First-principles data

Pt8Cu3AgGa4 in Immm, at 10 GPa
functional: MS-B86bl
N(E) within ~0.4 eV of E<sub>F</sub>: 0.254 states/eV per atom

Cu4Hg2SnGeTe8 in Amm2
functional: MACE-MPA-0 (machine-learned potential)
K<sub>0</sub>: 42 GPa

V<sub>2</sub>O<sub>5</sub> in Pbam
functional: PBEsol
remark: doubtful: it relaxed to a cell whose proportions differ from the given one's by over 8%
m<sub>e</sub>*: 0.88 m₀

Mo<sub>3</sub>Ge in Pm-3m
functional: PBEsol+SOC
N(E) within ~0.2 eV of E<sub>F</sub>: 0.913 states/eV per atom

Zn<sub>2</sub>PbSe<sub>4</sub> in I-4
functional: MACE-MPA-0 (machine-learned potential)
remark: without LO-TO splitting
highest-frequency Γ mode without LO–TO splitting: 195 1/cm

Ti<sub>3</sub>HfO in Pm-3m
functional: TM
calculated band gap E<sub>g</sub>: 0.00 eV

Ba<sub>2</sub>AgAl<sub>2</sub>O<sub>6</sub> in C2/m
functional: r2SCAN
mean Al-site bond distance (CN = 3): 1.756 angstrom

PtMnO<sub>2</sub> in R-3m
functional: PBEsol
remark: doubtful; without LO-TO splitting
highest-frequency Γ mode without LO–TO splitting: 688 1/cm

LaNi<sub>3</sub>PtIn<sub>6</sub> in Amm2
functional: PBEsol
E<sub>form</sub>: -0.37 eV atom⁻¹

Hf<sub>2</sub>NbB<sub>4</sub> in Immm
functional: r2SCAN
ρ<sub>calc</sub>: 10.44 g cm⁻³
mean nearest-neighbour distance: 2.096 angstrom
a-axis length: 3.148 angstrom
b: 3.426 angstrom
c: 14.54 angstrom
mean Hf-site bond distance (CN = 7): 2.509 angstrom

Fe2Pt5Ni3 in C2/m, -2% uniaxial strain along [010]
functional: EAM (force field)
cell volume per atom: 12.7 Å^3/atom

C<sub>2</sub>H<sub>12</sub>Tl<sub>2</sub>N<sub>2</sub> in P2<sub>1</sub>/c
functional: r²SCAN+D3(BJ)
ρ<sub>calc</sub>: 4.024 g cm⁻³
mean nearest-neighbour distance: 1.287 angstrom
a-axis length: 5.105 angstrom
b: 7.328 angstrom
mean Tl-site bond distance (CN = 2): 1.766 angstrom